DFT results

PBE0@PBE predicts that monoclinic ordered Sn0.5Ge0.5Se (P2_1/m) has a calculated bandgap energy of 1.62 eV.
HSE06@PBE predicts that a nanosheet of orthorhombic thallium iodide (layer count 1) has a calculated min. direct gap of 3.407 eV. In experiments on bulk TlI (Cmcm), the band gap is 2.8 eV.